Q: What does a hydrogen-like model (on r2SCAN's band mass) give for a H interstitial defect in monoclinic Nb4AlLaSr3SiO14 in P2_1 (remark: a hydrogen-like estimate)?
A: The defect's deepest level, from the nearer band edge is 0.08 eV and the defect's acceptor level, above the valence-band top is 0.08 eV.

Task: estimate the r2SCAN+rVV10, against HSE06's band edges result for a H interstitial defect in rhombohedral Sn4SF6 in R3.
Answer: defect's deepest level, from the nearer band edge 1.53 eV, defect's donor level, below the conduction-band bottom 1.53 eV, defect's acceptor level, above the valence-band top 1.70 eV and formation energy of interstitial H⁺ at the valence-band top -0.21 eV

Q: What does r2SCAN, against HSE06's band edges give for Li replacing Mg in monoclinic Al2Mg3N4 in C2/c?
A: The defect's deepest level, from the nearer band edge is 0.69 eV and the defect's acceptor level, above the valence-band top is 0.69 eV.

Q: What does r2SCAN+rVV10, against HSE06's band edges give for the Cd vacancy in tetragonal CdSiTe3 in P4_2/mnm?
A: The defect's deepest level, from the nearer band edge is 0.75 eV.

Task: estimate the r2SCAN, against HSE06's band edges result for Li on Zn's site in PbMg4Zn14Sn3Te2O32 in C2.
Answer: defect's deepest level, from the nearer band edge 1.01 eV and defect's acceptor level, above the valence-band top 1.01 eV

Q: What does r2SCAN+rVV10, against HSE06's band edges give for Be replacing Al in monoclinic Al6ZnAs4Se4 in Pm?
A: The defect's deepest level, from the nearer band edge is 0.36 eV, the defect's donor level, below the conduction-band bottom is 2.14 eV and the dopant acceptor level above the valence-band top is 0.36 eV.

Q: What does a hydrogen-like model (on r2SCAN+rVV10's band mass) give for interstitial H in Ag2HgSnTe2S2 in C2 (remark: a hydrogen-like estimate)?
A: The defect's deepest level, from the nearer band edge is 0.01 eV and the defect's donor level, below the conduction-band bottom is 0.01 eV.

Q: What does r2SCAN+rVV10, against HSE06's band edges give for P on S's site in Li2ZnGaAlS5 in C222?
A: The defect's deepest level, from the nearer band edge is 1.78 eV, the defect's donor level, below the conduction-band bottom is 2.79 eV, the defect's acceptor level, above the valence-band top is 1.78 eV, the defect's classical barrier to capture is 1.13 eV and the peak energy of the acceptor's emission is 1.66 eV.